Computed values

alpha-As2Te3 [C2/m], -2.4% biaxial strain in the (100) plane, other dimensions held; HSE06+D3; mean distance to the nearest neighbour: 2.677 Å; shortest distance from Te to its first shell of neighbours: 2.629 Å; longest distance from Te to its first shell of neighbours: 3.208 Å
orthorhombic WTi2IrO8 [Cmm2], uniaxially strained by +1.5% along [001], zero transverse strain; r2SCAN; mean distance to the nearest neighbour: 1.950 Å; shortest distance from Ti to its first shell of neighbours: 1.892 Å; longest distance from Ti to its first shell of neighbours: 2.069 Å
trigonal Nb3TeI7 [P3m1], uniaxially strained by +1.6% along [11-20], zero transverse strain; r2SCAN+D3(BJ); mean distance to the nearest neighbour: 2.811 Å; shortest distance from Nb to its first shell of neighbours: 2.706 Å; longest distance from Nb to its first shell of neighbours: 3.085 Å
BiAsO4 [I41/amd], on the lattice of BiTaO4; HSE06; mean distance to the nearest neighbour: 1.850 Å
orthorhombic MgZn3STe3 [Amm2], uniaxially strained by +2% along [100], zero transverse strain; HSE06; mean distance to the nearest neighbour: 2.574 Å; shortest distance from Zn to its first shell of neighbours: 2.431 Å; longest distance from Zn to its first shell of neighbours: 2.706 Å
trigonal Al2Ga2N3As [P3m1], uniaxially strained by -3.6% along [0001], zero transverse strain; r2SCAN; mean distance to the nearest neighbour: 1.943 Å; shortest distance from As to its first shell of neighbours: 2.262 Å; longest distance from As to its first shell of neighbours: 2.375 Å
orthorhombic CdZn4O5 [Immm], uniaxially strained by +4.5% along [010], zero transverse strain; r2SCAN; mean distance to the nearest neighbour: 2.129 Å; shortest distance from Cd to its first shell of neighbours: 2.317 Å; longest distance from Cd to its first shell of neighbours: 2.323 Å
tetragonal Pd6Si [P4/mmm], lattice fixed to that of Au6Si; PBEsol; mean distance to the nearest neighbour: 2.637 Å; mean distance from the Pd site to its first shell of neighbours: 2.825 Å